Crystal & Space group & System & Method & Remark & Computed energy gap [eV] & expt. \\
\hline
OsFeSb$_{3}$As & Pm & uniaxial strain ε = +3% along [010] & DFT-PBE & - & 0.00 & - \\
Pt$_{4}$S$_{3}$Se$_{3}$Te$_{2}$ & Pm & - & vdW-DF-cx & - & 0.00 & - \\
MgZn$_{4}$CdTe$_{6}$ & C2 & - & rSCAN & - & 1.84 & - \\
orthorhombic GeS & Pnma & +1% biaxial strain in the (100) plane & GW (G0W0@PBE) & - & 1.67 & unstrained GeS (orthorhombic, Pnma): band gap = 1.8 eV \\
PtCuAl & I4mm & 9 GPa & DFT-PBEsol & - & 0.00 & - \\
moissanite-6H (SiC) & - & - & DFT-PBE & - & 2.10 & band gap = 3.03 eV (6H) \\
Al$_{4}$AsSb$_{3}$ & I$\bar{4}$2m & biaxially strained by -1.2% in the (001) plane & DFT-PBEsol & - & 0.97 & - \\
Tl3SbS3 & R3m & +2.25% shear strain between [0001] and [1-100] & GW (G0W0@PBEsol) & doubtful: the k-points may have missed a band edge, or a crossing of bands & 1.67 & unstrained Tl3SbS3 (R3m): band gap = 1.48 eV (direct) \\
GaAlN$_{2}$ & P3m1 & biaxially strained by +2% in the (0001) plane & GW (G0W0@PBE) & - & 4.02 & - \\
InGaPAs & Cm & -0.75% biaxial strain in the (001) plane & HSE06@PBE & - & 0.82 & - \\
low quartz (SiO$_{2}$) & - & biaxially strained by -3% in the (0001) plane & DFT-PBEsol & - & 5.84 & unstrained SiO2 (quartz, P3121): band gap = 9.0 eV (approximate) \\
Si$_{2}$N$_{2}$O & Cmc2$_{1}$ & - & DFT-PBEsol & - & 4.84 & - \\
Sr$_{2}$CuCl$_{4}$I$_{2}$ & I4/mmm & 1.5 GPa & r²SCAN+SOC & - & 0.00 & - \\
KLi$_{6}$BiO$_{6}$ & R$\bar{3}$m & - & PBE0@PBE & - & 3.70 & - \\
V$_{4}$AlC$_{3}$ MAX phase & P6$_{3}$/mmc & - & WC & - & 0.00 & - \\
InAlSb$_{2}$ & Pmn2$_{1}$ & - & DFT-HSE06 & - & 1.01 & - \\